{"formula": "Zr3AgZn2", "sg": "P4/mmm", "case": "biaxially strained by +1.6% in the (001) plane, cell otherwise fixed", "xc": "r2SCAN", "mean distance to the nearest neighbour [Å]": 2.917, "shortest distance from Ag to its first shell of neighbours [Å]": 3.016, "longest distance from Ag to its first shell of neighbours [Å]": 3.552}
{"formula": "CsLiSO4", "sg": "F-43m", "case": "on the lattice of CsLiSeO4", "xc": "r2SCAN", "mean distance to the nearest neighbour [Å]": 1.844, "mean distance from the S site to its 4 nearest neighbours [Å]": 1.488}
{"formula": "chalcopyrite MgGeP2", "case": "+2.25% [100]/[001] shear strain", "xc": "HSE06", "mean distance to the nearest neighbour [Å]": 2.378, "shortest distance from Ge to its first shell of neighbours [Å]": 2.323, "longest distance from Ge to its first shell of neighbours [Å]": 2.339}
{"formula": "Sc6YInO12", "sg": "R-3", "case": "on the lattice of Sc6YGaO12", "xc": "HSE06", "mean distance to the nearest neighbour [Å]": 2.045, "mean distance from the In site to its 6 nearest neighbours [Å]": 2.102}
{"formula": "Cd4SSe3", "sg": "Pmmm", "case": "same cell size and shape as Sn4SSe3", "xc": "PBEsol", "mean distance to the nearest neighbour [Å]": 2.908, "mean distance from the Cd site to its 6 nearest neighbours [Å]": 2.946}
{"formula": "RhAs", "sg": "P63/mmc", "case": "on the lattice of RhSb", "xc": "r2SCAN", "mean distance to the nearest neighbour [Å]": 2.690, "mean distance from the As site to its 6 nearest neighbours [Å]": 2.690}
{"formula": "PdSi2", "sg": "I4/mcm", "case": "same cell size and shape as CoSi2", "xc": "r2SCAN", "mean distance to the nearest neighbour [Å]": 2.275, "mean distance from the Pd site to its 10 nearest neighbours [Å]": 2.407}
{"formula": "hexagonal Ga2S3", "case": "biaxially strained by +2% in the (0001) plane, cell otherwise fixed", "xc": "r2SCAN", "remark": "doubtful: two programs disagree under PBEsol", "mean distance to the nearest neighbour [Å]": 2.254, "shortest distance from Ga to its first shell of neighbours [Å]": 2.210}
{"formula": "AlB2-type VB2", "case": "+3% [0001]/[1-100] shear strain", "xc": "r2SCAN", "mean distance to the nearest neighbour [Å]": 1.901, "shortest distance from V to its first shell of neighbours [Å]": 2.256, "longest distance from V to its first shell of neighbours [Å]": 2.324}
{"formula": "Ca3Cu2Zn2P4", "sg": "P-3m1", "case": "uniaxial ε_[0001] = -4.5%, ε⊥ = 0", "xc": "r2SCAN", "mean distance to the nearest neighbour [Å]": 2.514, "shortest distance from Zn to its first shell of neighbours [Å]": 2.414, "longest distance from Zn to its first shell of neighbours [Å]": 2.461}
{"formula": "CdZn5SSe5", "sg": "Pm", "case": "same cell size and shape as MgZn5SSe5", "xc": "r2SCAN", "mean distance to the nearest neighbour [Å]": 2.419, "mean distance from the Cd site to its 4 nearest neighbours [Å]": 2.579}
{"formula": "Sr2CuO3", "sg": "Immm", "case": "biaxially strained by +2.4% in the (001) plane, cell otherwise fixed", "xc": "r2SCAN", "mean distance to the nearest neighbour [Å]": 2.142, "shortest distance from O to its first shell of neighbours [Å]": 1.932, "longest distance from O to its first shell of neighbours [Å]": 2.012}
{"formula": "Hf2VMo2", "sg": "R-3m", "case": "+3.6% uniaxial strain along [11-20], other dimensions held", "xc": "r2SCAN", "mean distance to the nearest neighbour [Å]": 2.699, "shortest distance from V to its first shell of neighbours [Å]": 2.855, "longest distance from V to its first shell of neighbours [Å]": 3.238}
{"formula": "NbPtGe", "sg": "P63mc", "case": "same cell size and shape as ZrPtGe", "xc": "r2SCAN", "mean distance to the nearest neighbour [Å]": 2.650, "mean distance from the Nb site to its 14 nearest neighbours [Å]": 3.066}
{"formula": "CaAuAl", "sg": "P-62m", "case": "same cell size and shape as CaCuAl", "xc": "r2SCAN", "mean distance to the nearest neighbour [Å]": 2.772, "mean distance from the Au site to its 9 nearest neighbours [Å]": 2.845}
{"formula": "BaGeAs2O8", "sg": "C2/m", "case": "biaxially strained by -3% in the (001) plane, cell otherwise fixed", "xc": "r2SCAN", "remark": "doubtful: two programs disagree under PBEsol", "mean distance to the nearest neighbour [Å]": 1.773}